Computed values

Task: estimate the r2SCAN+rVV10 result for palladium diacetate (space group No. 11).
Answer: density 2.30 g/cm³, energy above competing phases 184 meV/atom and cohesive energy 4.64 eV/atom